Simulation summary

formula; case; functional; remark; result
amorphous Al2O3 with 7.2 OH per nm²; "O atom (bonded to H and C; accepting an H bond from O, donating an H bond to O) of intact adsorbed acetylacetone (enol), coverage 0.90 per nm²"; r2SCAN on r2SCAN+rVV10 geometries; "one small patch, and a learned potential made the glass; the surface is metastable, as it has a lower form"; "Bader charge on O in the ground state -1.23 e; Q_Bader of O (final state, incl. core-hole charge) -0.74 e; Bader electrons gained by the adsorbate upon core-hole creation (overestimates the charge transfer) 0.11"
α-cristobalite SiO₂(101) with 4.9 Q³ silanols/nm²; "surface O atom (bonded to H and Si, and to Hf of the adsorbate; level with the adsorbate-free surface's top heavy atom) beside the adsorbed product of the step O-H* + Hf(OiPr)4 → O-Hf(OiPr)3* + iPrOH, surface coverage 0.61 nm⁻²"; r2SCAN on r2SCAN+rVV10 geometries; the product may have lower forms; "Bader charge on O in the ground state -1.46 e; Q_Bader of O (final state, incl. core-hole charge) -1.03 e"